First-principles data

Task: estimate the r2SCAN+rVV10 on r2SCAN geometries result for one impact of a neutral 6.8 eV Xe atom on pristine platinum (111) surface (incident at 30° from the normal, on a line that passes 1.27 Å from Pt at the top and 1.59 Å from Pt at the top, slab at 0 K, at the moment of the greatest force on the projectile) (remark: not checked against measurements; one trajectory, not a mean).
Answer: potential energy (relative to the slab at rest and the projectile far away) 3.15 eV

Q: What does PBEsol on r2SCAN geometries give for one impact of a neutral 5 eV H atom on bare Si(100), with buckled dimers (p(2×2)) (incident along the normal, on a line that passes 1.79 Å from Si at the top and 0.84 Å from Si 1.4 Å below the top, slab at 0 K, at the moment of the greatest force on the projectile) (remark: not checked against measurements; one trajectory, not a mean)?
A: The potential energy (relative to the slab at rest and the projectile far away) is 4.23 eV.

Q: What does RPBE on r2SCAN geometries give for one impact of a neutral 15 eV He atom on pristine tungsten (100) surface (incident along the normal, on a line that passes 1.87 Å from W at the top and 1.94 Å from W at the top, slab at 0 K, at the moment of the greatest force on the projectile) (remark: not checked against measurements; one trajectory, not a mean)?
A: The potential energy (relative to the slab at rest and the projectile far away) is 14.68 eV.

Task: estimate the r2SCAN+rVV10 on r2SCAN geometries result for one impact of a neutral 25 eV Cl atom on bare Cu(111) (incident along the normal, on a line that passes 0.71 Å from Cu at the top and 1.90 Å from Cu at the top, slab at 0 K, at the moment of the greatest force on the projectile) (remark: not checked against measurements; one trajectory, not a mean).
Answer: potential energy (relative to the slab at rest and the projectile far away) 10.65 eV

Task: estimate the PBEsol on r2SCAN geometries result for one impact of a neutral 50 eV Ar atom on fluorinated monoclinic HfO2(-111), with 18.3 F per nm² (incident along the normal, aimed at a point 0.1 Å from the middle of the widest gap between the top atoms, on a line that passes 1.73 Å from F 1.0 Å above the top and 1.85 Å from F 0.3 Å above the top, slab at 0 K, at the moment of the greatest force on the projectile) (remark: not checked against measurements; one trajectory, not a mean).
Answer: potential energy (relative to the slab at rest and the projectile far away) 35.15 eV

Task: estimate the RPBE on r2SCAN geometries result for one impact of a neutral 30 eV Ar atom on graphite (0001) (incident along the normal, aimed at a point 0.1 Å from the highest C atom, on a line that passes 0.10 Å from C at the top and 1.36 Å from C at the top, slab at 0 K, at the moment of the greatest force on the projectile) (remark: not checked against measurements; one trajectory, not a mean).
Answer: potential energy (relative to the slab at rest and the projectile far away) 15.81 eV

Task: estimate the r2SCAN+rVV10 on r2SCAN geometries result for one impact of a neutral 5 eV H atom on single MoS₂ sheet (incident along the normal, on a line that passes 1.44 Å from S at the top and 1.89 Å from S at the top, slab at 0 K, at the moment of the greatest force on the projectile) (remark: not checked against measurements; one trajectory, not a mean).
Answer: potential energy (relative to the slab at rest and the projectile far away) 0.39 eV